{"compound": "CdO", "space_group": "Fm-3m", "method": "r2SCAN+D3(BJ)", "density ρ [g/cc]": 8.182, "nearest-neighbor distance averaged over all atoms [Å]": 2.353, "mean interatomic distance between cadmium and its 2 nearest neighbouring atoms [Å]": 2.353, "experiment": "density = 8.238 g/cm³"}